When a sheet of Ga2TeSe [P3m1] (2 layers) is calculated with PBE+D3(BJ), the ionization potential is 4.94 eV. When a neutral Te monovacancy (V_{Te}) (next to 2 Bi and 1 In) in a sheet of InBi2SbTe6 (calculated in a cell of 20 atoms) is calculated with r2SCAN (remark: doubtful), the ionization potential is 5.13 eV. When the (010) surface of InGa2N3 [Imm2] (20.0 Å film) is calculated with PBEsol, the ionization potential is 5.89 eV. We ran r2SCAN on a sheet of WMoTe4 [Pmma] (3 layers) and found that its ionization potential is 4.84 eV. When a 2D slab of WSSe [No. 164] (2L) is calculated with PBE0@PBE, the ionization potential is 6.21 eV. We ran LDA on a sheet of GeP [C2/m] (2 layers) and found that its ionization potential is 4.94 eV. We ran SCAN on the (100) surface of Bi2O2S [I4/mmm] (3.8 Å film) and found that its ionization potential is 5.22 eV. We ran LDA on the (111) surface of K2S [Fm-3m] (12.7 Å film) and found that its ionization potential is 3.47 eV.